- ordered Ga0.75Al0.25P [No. 215], point defect Re_Al, an ordered alloy: r2SCAN with HSE06 band edges zero phonon line (electron capture at charge +1) 1.73 eV, relaxation energy (electron capture at charge +1) 0.10 eV, emission width at 300 K (electron capture at charge +1) 0.17 eV
- inverse spinel zinc orthostannate [No. 91], point defect N_i: DD-RSH-CAM (remark: a lower state may be missing; this method missed its lab check on levels) zero phonon line (hole capture at charge +1) 2.70 eV, relaxation energy (hole capture at charge +1) 2.43 eV, mean phonon energy (hole capture at charge +1) 87 meV, classical barrier to nonradiative capture (hole capture at charge +1) 0.01 eV